Compound  Symmetry  Case  Functional  Result
Sc₄GeSe₂P  P2/m, monoclinic  -  PBEsol  volume per atom 19.5 Å3/atom
Ag₂HgSnS₂Se₂  Fmm2, orthorhombic  -1.2% isotropic strain within the (001) plane  r²SCAN  lowest Γ-point phonon frequency excluding acoustic modes (imaginary reported as negative) 15.35 1/cm